DFT results

Calculations on Al5 Cu1 Ir1 Ti1 (P3m1, #156) (+3% biaxial strain parallel to (0001), zero out-of-plane strain) with DFT-r2SCAN yield an average nearest-neighbor distance ⟨d_NN⟩ of 2.576 Å, a smallest first-neighbour distance of iridium of 2.535 Å and a maximum distance from Ir to its first-shell neighbors of 2.917 Å.